According to r2SCAN with HSE06's shift, Ga$_{19}$Se$_{81}$ glass (at.%) has a calculated Tauc gap of 1.373 eV.
According to r2SCAN with HSE06's shift, As$_{26}$Te$_{74}$ glass (at.%) has a calculated Tauc gap of 0.781 eV.
According to r2SCAN+U with HSE06's shift, Si$_{0.78}$La$_{0.22}$O$_{0.81}$N$_{0.72}$ glass (remark: a learned potential made the glass) has a calculated Tauc gap of 4.731 eV and a n (λ = 633 nm) of 1.885.
According to r2SCAN with HSE06's shift, Ga$_{12}$Ge$_{6}$As$_{10}$Se$_{72}$ glass (at.%) has a calculated Tauc gap of 1.553 eV.